Calculated properties

* α-distrontium divanadate (P-1): DFT-r2SCAN rms vibrational amplitude of Sr in the a direction at 298 K 0.102 angstrom, RMS atomic displacement (Sr, b axis, 298 K) 0.111 angstrom, rms displacement of Sr along c at 298 K 0.096 angstrom, rms vibrational amplitude of V in the a direction at 298 K 0.087 angstrom, RMS atomic displacement (V, b axis, 298 K) 0.087 angstrom, rms displacement of V along c at 298 K 0.084 angstrom
* Mg5ZnO6 (C2/m), O 1s core level, reference: IrO2, in space group 136: DFT-r2SCAN BE relative to the VBM 528.56 eV, binding energy shift ΔEB -1.44 eV, initial-state component of the XPS chemical shift -3.71 eV, final-state contribution to the CLS 2.28 eV
* BaNi(SeO4)2 (R-3): r²SCAN+U root-mean-square displacement of Ba along one axis at 298 K 0.105 angstrom, root-mean-square displacement of Ni along one axis at 298 K 0.081 angstrom, root-mean-square displacement of Se along one axis at 298 K 0.078 angstrom, root-mean-square displacement of O along one axis at 298 K 0.105 angstrom
* CaCrO(PO4) (C2/c), at 600 K: r²SCAN+U lattice thermal conductivity along the a axis within a single 100 nm grain 1.9 W m-1 K-1, grain-interior phonon thermal conductivity parallel to b at 100 nm grain size 2.2 W m-1 K-1, lattice thermal conductivity κL of an individual 100 nm crystallite along the c axis 2.1 W m-1 K-1
* CaFe4Al8 (I4/mmm): DFT-r2SCAN root-mean-square displacement of Ca along one axis at 0 K 0.047 angstrom, root-mean-square displacement of Fe along one axis at 0 K 0.040 angstrom, root-mean-square displacement of Al along one axis at 0 K 0.051 angstrom
* Mg3MoO6 (R3): DFT-r2SCAN (remark: signs depend on the cell's orientation) lattice contribution to the linear electro-optic coefficient r33 7.82 pm/V, lattice contribution to the linear electro-optic coefficient r13 3.17 pm/V, lattice contribution to the linear electro-optic coefficient r51 2.28 pm/V, lattice contribution to the linear electro-optic coefficient r41 -0.79 pm/V, lattice contribution to the linear electro-optic coefficient r22 -0.68 pm/V, lattice contribution to the linear electro-optic coefficient r11 -0.01 pm/V
* manganous sulfite (R-3), at 300 kelvin: r²SCAN+U 50% quantile of the κL-weighted phonon frequency distribution for a 100 nm grain size 56 cm⁻¹, 90% quantile of the κL-weighted phonon frequency distribution for a 100 nm grain size 163 cm⁻¹
* bismuth oxysulphide (I4/mmm), hole-type charge carriers: HSE06 + spin-orbit coupling maximum power factor divided by relaxation time at 300 K 140 ×10¹⁰ W/(m K² s), maximum power factor divided by relaxation time at 600 K 190 ×10¹⁰ W/(m K² s), maximum power factor divided by relaxation time at 900 K 210 ×10¹⁰ W/(m K² s)